Computed values

Q: What does harmonic transition-state theory on optB88-vdW//rev-vdW-DF2 give for SiCl$_{3}$I_ads → SiCl$_{3}$_ads + I_ads on silicon-terminated CoSi$_{2}$(111) (remark: the same calculation in rev-vdW-DF2 missed its lab check on barriers)?
A: The log10(k$_{f}$/s⁻¹) at 200 °C is 6.6, the log10(k$_{f}$/s⁻¹) at 300 °C is 7.7, the log10(k$_{f}$/s⁻¹) at 400 °C is 8.4, the log10 of the reverse rate coefficient in s⁻¹ per surface site at 300 °C, for unit coverages of the reacting species is -3.2 and the reactive sticking coefficient at 300 °C (log10) is -4.2.

Task: estimate the r2SCAN+rVV10 result for the reaction Si-F + NH3 → Si-NH2 + HF of one molecule with one Si-F bond in FSG (SiOF) with 7 at.% F (modeled as Si$_{36}$F$_{8}$O$_{68}$) (at one 1.58 Å bond picked for a low transition state, with the attacked Si bonded to F at 1.58, O at 1.60, O at 1.61 and O at 1.62 Å, and the leaving F to Si at 1.58 Å, the 2nd of 2 such, at the transition state) (remark: the glass is a bond-switching model; other bonds change too; the highest of 2 saddles).
Answer: Si–F distance (attacked atom to leaving atom) 2.85 Å, distance of the molecule's nitrogen atom from the attacked silicon atom 1.77 Å, N–H distance (N from the molecule, H the transferred atom) 1.24 Å and interatomic distance between the departing F and the migrating H 1.19 Å

Task: estimate the r²SCAN result for tetragonal Rh1 Ti2 (I4/mmm) (geometry optimized at the r²SCAN level).
Answer: average Fermi velocity 4.89 ×10⁵ m/s

Task: estimate the ωB97X-D3(BJ) result for the transition state of the gas-phase reaction Al(CH3CH(CH3)O)(CH3)2 + SiH3OSiOSiH3 → Al(Si(CH3)(OSiH3)2)(CH3CH(CH3)O)(CH3) (singlet path; second reactant: a molecular model of a twofold Si, which is a silylene; surface modeled: silica).
Answer: breaking Al–C bond length 2.08 Å, Mayer bond order (MBO) of the Al–C bond being broken 0.72, incipient Al–Si bond distance 2.40 Å, Mayer bond index for the forming Al-Si bond 0.65, incipient Si–C bond distance 2.42 Å and Mayer bond index for the forming Si-C bond 0.41

Task: estimate the scalar-relativistic ωB97M-V result for a single gas-phase pair of neutral Mn atoms (lowest state found, referenced to the free atoms) (remark: not checked against measurements).
Answer: E$_{int}$ at R = 0.2 Å 11457.3 eV, E$_{int}$ at R = 0.25 Å 6954.1 eV, E$_{int}$ at R = 0.3 Å 4450.0 eV, E$_{int}$ at R = 0.35 Å 3003.2 eV, E$_{int}$ at R = 0.4 Å 2123.4 eV and E$_{int}$ at R = 0.45 Å 1538.5 eV

Task: estimate the scalar-relativistic r2SCAN result for an isolated pair of neutral Kr and Ta atoms (lowest electronic state found, relative to the separate atoms) (remark: not checked against measurements; lacks spin-orbit coupling, which matters here).
Answer: E$_{int}$ at R = 1.1 Å 142.7 eV, E$_{int}$ at R = 1.2 Å 94.74 eV, E$_{int}$ at R = 1.3 Å 63.50 eV, E$_{int}$ at R = 1.4 Å 43.02 eV, E$_{int}$ at R = 1.5 Å 29.16 eV and E$_{int}$ at R = 1.6 Å 19.82 eV

Task: estimate the r2SCAN on HSE06 geometries result for a chromium-on-silicon substitution (Cr$_\text{Si}$) in β-Si$_{3}$N$_{4}$ (charge 0, spin 1, about Cs symmetry, nucleus: Si with 4 N at 1.71 to 1.74 Å, 2.94 Å from the atom with the most spin, mean of 4 alike) (remark: the isotropic part lacks core polarization).
Answer: ²⁹Si a$_{iso}$ -9.75 MHz and ²⁹Si anisotropic HFCC A$_{aniso}$ (A∥ = A$_{iso}$ + 2A_aniso) -0.89 MHz

Q: What does GGA-PBEsol give for Ti solute substituting for Pt at the 60° dislocation with Burgers vector 1/2⟨110⟩ in cubic Pt (Fm-3m) (Burgers vector b = 1/2⟨110⟩, ξ = ⟨110⟩, glide on (111), linear defect density of 1 per 8.3 Å) (remark: the same calculation in r2SCAN missed its lab check in other metals; only the best place tried, as it's hardly bound or is repelled)?
A: The defect–dislocation binding energy, positive for attraction is -0.01 eV.

Task: estimate the LDA result for wurtzite AlN with Sc on 41.7% of the cation sites ((0001) film at 0% biaxial strain, one quasi-random Al28Sc20N48 cell, uniform polarization reversal through the layered hexagonal structure).
Answer: spontaneous polarisation along c, taken as half the switched charge 95.1 μC/cm2

Task: estimate the RPA@PBEsol//r2SCAN+rVV10 result for MoOCl$_{4}$ on clean Cu(111) (non-dissociative adsorption, θ = 1.14 nm⁻²) (remark: not checked against measurements; the RPA's k-mesh may be too coarse; at best metastable, as a reacted form is lower in r2SCAN+rVV10).
Answer: adsorption energy E$_{ads}$ (negative = exothermic) -2.84 eV

Task: estimate the PBEsol ΔSCF on HSE06 geometries result for an O atom (bonded to 4 Al at 1.82 to 1.96 Å; 2.7 Å into the amorphous Al2O3 from the interface) in a stack of Al2O3 on Ge(001) (remark: atoms' shifts narrowly missed their lab check; one small model of the interface).
Answer: O 1s binding energy shift relative to the average inside the amorphous Al$_{2}$O$_{3}$ 0.71 eV, initial-state (IS) term of the O 1s core-level shift (CLS) with the mean line inside the amorphous Al$_{2}$O$_{3}$ taken as zero 0.81 eV and O 1s final-state shift vs. the mean BE inside the a-Al$_{2}$O$_{3}$ layer -0.10 eV

Task: estimate the HSE result for a vacancy of Al in theta-Al2O3 (C2/m) (charge +2, spin 3/2, on the Al site with 4 O at a mean 1.77 Å, about C1 symmetry, nucleus: O with 3 Al at 1.76 to 1.84 Å, 7.68 Å from the atom with the most spin) (remark: a lower, rearranged state exists; the state is in doubt; the ground state is unsure).
Answer: integrated p spin density inside the atomic PAW sphere 0.023 electrons

Q: What does LDA on PBEsol geometries give for Ti lattice sites left vacant at random in orthorhombic Si2 Ti1 (Cmcm) (concentration 36% on the titanium sublattice, 12.1 per 100 sites overall) (remark: a cell changed shape, which a film might not allow)?
A: The density of states at the Fermi level is 0.40 states/(eV atom).

Q: What does r2SCAN-D4//ωB97X-D3(BJ) give for the gas-phase dissociative electron attachment e⁻ + InMe2(CF3) → InMe2 + CF3⁻ (remark: not checked against measurements)?
A: The thermodynamic threshold energy at 0 K is 1.03 eV.

Task: estimate the ωB97M-V without VV10//ωB97X-D3(BJ) result for gaseous MoO(OMe) (name: methoxooxomolybdenum) (remark: not checked against measurements).
Answer: mean static electronic polarisability 10.3 Å^3

Task: estimate the a collision-limit estimate on PBE0-D3(BJ) result for the gas-phase reaction BH3 → BH2 + H (remark: not checked against measurements).
Answer: upper bound on log10(k∞/s⁻¹) at 200 °C -29.8, upper bound on log10(k∞/s⁻¹) at 300 °C -21.6 and upper bound on log10(k∞/s⁻¹) at 400 °C -15.9

Q: What does vdW-DF2 give for SiH3(NMe2) adsorbed on bare Rh(111) (coverage 1.01 per nm², reacted: split into SiC2H6N (on Rh) and 3 × H (on Rh), 3 Si-H bonds opened)?
A: The length of the shortest adsorbate-to-surface Si-Rh bond is 2.32 Å.

Q: What does CCSD(T)//ωB97X-D3(BJ) give for the gas-phase electron-impact dissociative ionization e + MoSF → MoF⁺ + S + 2e (remark: not checked against measurements; some of this molecule's thresholds have a large triples correction)?
A: The thermodynamic threshold energy at 0 K is 12.68 eV.

Q: What does r2SCAN+rVV10 give for rock salt AlN with Ca on 8.33% of the cation sites and Ta on 4.17% of the cation sites (stress-free, one quasi-random Al42Ca4Ta2N48 cell)?
A: The ECN(N) is 5.7 and the mean bond length at N sites is 2.052 Å.

Q: What does rev-vdW-DF2 on r2SCAN+rVV10 geometries give for isolated Co atom on defective free-standing ML 1H-WSe$_{2}$ (one V_Se, upper Se sublayer) (remark: the same calculation in r2SCAN+rVV10 missed its lab check)?
A: The depth of the deepest binding site below the free-atom energy (positive if bound) is 4.02 eV, the transition-state energy relative to the isolated atom, for passage through the sheet is -1.37 eV, the ΔE$_{min}$ (ref. adatom on pristine sheet) is -1.95 eV and the E$_{TS}$ for penetration vs. adatom on the pristine sheet is 0.70 eV.

Q: What does RPBE//rev-vdW-DF2 give for the reaction 49/6 NiAl(s) + Ni(tmeda)Cl2(g) → 11/6 Ni5Al3(s) + 2/3 AlCl3(s) + 2 AlN(s) + 2 C(s) + 4 CH4(g) (tmeda: tetramethylethylenediamine) (remark: this method missed its lab check, putting depositions too far uphill)?
A: The ΔE$_{elec}$ of reaction is -7.10 eV, the free energy change of the reaction at 200 °C, 1 bar of each gas is -9.17 eV, the free energy change of the reaction at 300 °C, 1 bar of each gas is -9.52 eV and the free energy change of the reaction at 400 °C, 1 bar of each gas is -9.86 eV.

Q: What does LAK on r2SCAN geometries give for a Zn atom (bonded to 4 O; 3.72 Å from the defect) at an O vacancy (charge 0; the missing O was bonded to 1 In, 1 Ga and 2 Zn; nearest metals Ga at 1.8 Å, Zn at 1.9 Å, Zn at 2.4 Å, In at 2.5 Å and In at 3.4 Å) in amorphous 3:1:2 indium-gallium-zinc oxide (remark: such values missed their lab check; a learned potential made the glass)?
A: The C_Q(⁶⁷Zn) is -28.0 MHz.

Task: estimate the r²SCAN result for the fluorine-sulfur pair (F$_\text{O}$–S$_\text{O}$) in beta-Ga$_{2}$O$_{3}$ (C2/m) (charge +1, on the O site with 3 Ga at 1.84 to 1.94 Å, atom: F with 3 Ga at 1.95 to 2.22 Å, part of the defect).
Answer: net Bader charge on F in the ground state -0.79 e

Task: estimate the r2SCAN with half a core hole result for an O atom (neighbours Ga at 1.84 Å (which has 4 O), Ga at 1.87 Å (4 O), Zn at 1.97 Å (4 O)) in a-InGaZnO$_{4}$ model prepared by cooling at 3 K/ps (defect-free, melt-quenched sample 4, broadened by 1 eV, energy scale aligned to the experimental peak of ZnO) (remark: such values missed their lab check; a learned potential made the glass).
Answer: E$_{onset}$ (O K-edge, σ = 0.25 Mb) 532.63 eV, spectral centroid E$_{c}$ of the oxygen K-edge absorption in the range 528 to 548 eV 539.02 eV, O K-edge XAS peak position (1st of 2 peaks) 535.7 eV and O K-edge NEXAFS peak energy (2nd peak out of 2) 542.9 eV